Computed values

Task: estimate the PBEsol (partly with r²SCAN force constants) + T-matrix and Boltzmann transport result for Sn on Ga's site in wurtzite GaN [P63mc] (charge +1, no free-carrier scattering, 1e20 defects/cm³, averaged over directions) (remark: the same calculation in r2SCAN missed its lab check on dopants that give free carriers; the defect's scattering is probably a little low).
Answer: thermal conductivity (lattice part, 200 K) 230 W/m-K, thermal conductivity (lattice part, 400 K) 116 W/m-K and thermal conductivity (lattice part, 600 K) 78.0 W/m-K

Task: estimate the r²SCAN+rVV10 result for a short-circuited metal-insulator-metal stack (metal: Al(111), insulator: wurtzite Al0.67Sc0.33N(0001)) (8 cation planes thick, ordered alloy with zigzag chains of the rarer cation, fcc Al strained to fit the film, abrupt single-domain model, with 1 N added for each outermost cation at its top interface, polarized toward the top interface, at the interface that the polarization points away from) (remark: not checked against measurements; an electrode reconstructed).
Answer: areal number density of film N to electrode Al contacts 10.9 per nm², minimum distance between N in the film and Al in the electrode 1.93 Å, avg. contact length, film N to electrode Al 1.96 Å, areal number density of film Sc to electrode Al contacts 14.5 per nm², minimum distance between Sc in the film and Al in the electrode 2.94 Å and avg. contact length, film Sc to electrode Al 3.23 Å

Q: What does harmonic transition-state theory on rev-vdW-DF2 give for the reaction Ru(C2H5)Cp(CO)2* + H* → RuCp(CO)2* + C2H6* on Ru(10-15) (remark: this method missed its lab check on barriers; a much lower path may exist)?
A: The log10 k_fwd (s⁻¹ per site, unit coverages) at 200 °C is -10.5, the log10 k_fwd (s⁻¹ per site, unit coverages) at 300 °C is -6.2, the log10 k_fwd (s⁻¹ per site, unit coverages) at 400 °C is -3.3 and the base-10 logarithm of the per-site reverse rate constant in s⁻¹ at 300 °C and unit coverages is -20.5.

Q: What does scalar-relativistic PBE0 give for a two-atom system of uncharged O and Ca in free space (lowest state found, impact parameter b = 0, vs. E_cm) (remark: not checked against measurements)?
A: The closest-approach distance at 1 eV is 1.333 Å, the closest-approach distance at 3 eV is 1.275 Å, the closest-approach distance at 10 eV is 1.137 Å, the closest-approach distance at 30 eV is 0.953 Å, the closest-approach distance at 100 eV is 0.744 Å and the closest-approach distance at 300 eV is 0.560 Å.

Task: estimate the optB88-vdW//rev-vdW-DF2 result for CCHCHCHCCHCHC* → CCHCHCHC* + CHCHC* on Rh(111) precovered with 4.0 N atoms/nm² (periodic surface cell of 1.01 square nanometres) (remark: the same calculation in rev-vdW-DF2 missed its lab check on clean surfaces' barriers; the layer rearranges into a higher form than its reference, and a lower one may exist).
Answer: forward activation barrier from the adsorbed reactant 1.23 eV, reverse activation barrier from the separately adsorbed products 1.11 eV and ΔΔE_TS (covered − clean, each vs. gas phase) 0.92 eV

Task: estimate the r2SCAN result for V_O with added H near the a-HfO2/a-In2O3 interface (in the amorphous In2O3, 0.6 Å away from interface 1) (remark: one site in one model; the passivant doesn't stay bonded at the defect; this method missed its lab check).
Answer: O–H interatomic distance, q = +3 0.983 Å, O-H stretch harmonic vibrational frequency in the +3 charge state 3428 1/cm, anharmonic O-H stretch LVM frequency, charge state +3 3191 1/cm, harmonic O-D stretching-mode wavenumber in the +3 charge state 2495 1/cm and anharmonic O-D stretching frequency, charge state +3 2370 1/cm

Task: estimate the HSE06 result for substitutional carbon on the oxygen site in bromellite (BeO) (remark: this charge state isn't settled).
Answer: d_NN(C–Be) at q = +1 1.89 Å, off-center distance of the C dopant, charge state +1 0.02 Å, d_NN(C–Be) at q = 0 1.74 Å, off-center distance of the C dopant, charge state 0 0.06 Å, d_NN(C–Be) at q = -1 1.68 Å and off-center distance of the C dopant, charge state -1 0.11 Å

Q: What does rev-vdW-DF2 give for Bi_Se point defect in unsupported puckered 2D SnSe (remark: a carrier spreads over the cell; a lower bound, as the guest's own compounds aren't counted; not checked against measurements)?
A: The E_f(q = 0), Sn-rich, μ_Bi = μ(solid Bi) is 1.04 eV and the E_f(q = 0), Se-rich, μ_Bi = μ(solid Bi) is 1.72 eV.

Q: What does HSE06+rVV10 on r²SCAN+rVV10 geometries give for one Re atom on free-standing graphene with a divacancy whose 4 rim atoms each carry one H (remark: the same calculation in r2SCAN+rVV10 missed its lab check; a second code binds it more weakly; a lower state that displaces an atom of the sheet isn't counted)?
A: The maximum binding energy over all sites, relative to the free atom (positive = bound) is 2.49 eV.

Task: estimate the rev-vdW-DF2 result for SiBrN(CH3)2 adsorbed on Si-terminated ZrSi2(021) (axes c < a < b).
Answer: minimum Si-Si bond length between adsorbate and surface 2.39 Å, shortest Si–Zr bond length between adsorbate and surface 3.30 Å, d_C–N of the adsorbed species 1.46 Å, d_N–Si of the adsorbed species 1.72 Å and d_Si–Br of the adsorbed species 2.33 Å

Q: What does r²SCAN+rVV10//rev-vdW-DF2 give for MoBr adsorbed on Mo(111) (remark: the same calculation in rev-vdW-DF2 missed its lab check)?
A: The formation energy E_f with respect to solid molybdenum and gaseous HBr and H2 is -2.40 eV.

Q: What does HSE06 ΔSCF give for an O atom (bonded to 1 Si at 1.60 Å and 1 Hf at 1.96 Å with an angle of 131°; 5.5 Å from the defect's centre; 0.6 Å into the amorphous SiO2 from the interface) at interstitial H (charge -1; 0.8 Å into the amorphous SiO2 from the interface) in a stack of monoclinic-phase (001) HfO2 on top of a-SiO2 (remark: atoms' shifts narrowly missed their lab check; one small model of the interface)?
A: The defect-induced shift in the O 1s binding energy of the same atom is -0.23 eV.